Within vdW-DF, ordered In<sub>0.6</sub>Al<sub>0.4</sub>P<sub>0.6</sub>Sb<sub>0.4</sub> (space group No. 8) is found to have a computed maximum bandgap in the neighbourhood of the Fermi energy of 0.568 eV and a computed E<sub>LUMO</sub> − E<sub>HOMO</sub> of 0.568 eV. The (100) surface of YScGa (space group P4/nmm) (10.6 Å film) was studied in HSE, where its density of states within about 0.2 eV of the Fermi energy equals 0.974 states/eV per atom.